DFT results

Calculations on an M-phase (P21/c) HfO₂ (001) film with 6 layers of metal ions and vacuum on both sides (2×1 cell, bare, doped with 1 Be for Hf and 1 O vacancy per 53 Å² cell, dopants in the second cation layer) with PBEsol on r2SCAN+rVV10 geometries (remark: the same calculation in r2SCAN+rVV10 missed its lab check; the doped film is only metastable with the dopants in the middle) yield a Be segregation energy relative to the film center, negative when favorable of -1.112 eV per Be.